Formula  Space group  Theory  Shear modulus G [GPa]  Young's modulus (Y) [GPa]  lab value
monoclinic Dy2O3  C2/m  r2SCAN+rVV10  72  189  Dy2O3 (Ia-3): Young's modulus = 170.5 GPa (ceramic, pore-free); Dy2O3 (Mn2O3 type, Ia-3): shear modulus = 64.4 GPa (polycrystal, 298 K, resonance)
CrRhMoO6  P42nm  r2SCAN+U  93  246  -
Ta9Ir8AuGa2Ge7  P3m1  r²SCAN  82  217  -
tetragonal Cs2GePb  I4_1cd, no. 110  r2SCAN+rVV10  7  19  -
hexagonal indium(II) sulfide  P6_3/mmc, no. 194  r²SCAN  13  33  -
hexagonal AgZn3  P6_3/mmc, no. 194  r²SCAN  43  113  -
tetragonal CaLaN4NbZn  I-4, no. 82  r²SCAN  28  76  -
cubic Ba2O6VW  Fm-3m, no. 225  r2SCAN+U  90  223  -
hexagonal Al4C4Ge  P6_3mc, no. 186  r²SCAN  117  281  -
trigonal ClHf4S7  P3m1, no. 156  r2SCAN+rVV10  26  63  -
monoclinic FMo2O3  P2_1, no. 4  r²SCAN  88  231  -
trigonal MgN3Ti2  P-3m1, no. 164  r²SCAN  184  441  -